cubic Cd6PtO8 (Fm-3m, no. 225) by Boltzmann equation in r²SCAN => relative coherence contribution to the lattice thermal conductivity at 300 K (BTE, r2SCAN) 6.98 %, highest-to-lowest directional ratio of lattice thermal conductivity κ_l at 300 K obtained by solving the BTE with r2SCAN force constants 1.00, smallest principal value of the lattice thermal conductivity tensor at 300 K from the Boltzmann transport equation with r²SCAN 5.29 W/(m K), mean relative phonon linewidth at 300 K (BTE, r2SCAN) 3.88 %, orientationally averaged κ_lat at 300 K from r2SCAN 5.29 W/(m K)
L10 CrPt by r²SCAN => hyperbolic bandwidth 0.00 eV, CIE 1976 a,b chroma 10, L* 80, redness (a*) -5, b* -9, minimum plasma energy over polarizations 4.79 eV